[HSE] bixbyite In2O3, Be_In, charge +1, spin 1, on the In site with 6 O at a mean 2.19 Å, about C1 symmetry, nucleus: In with 6 O at 2.11 to 2.25 Å, 2.25 Å from the atom with the most spin (remark: a lower, rearranged state exists): indium-115 quadrupole coupling constant eQV_zz/h = 161 MHz, η = 0.36, Voronoi atomic spin population ρ = -0.005 electrons, s-projected spin magnetization within the atom's PAW sphere = -0.003 electrons, net p-electron spin within the atom's projector augmented-wave sphere = -0.005 electrons, d-orbital spin population in the atom's PAW sphere = -0.001 electrons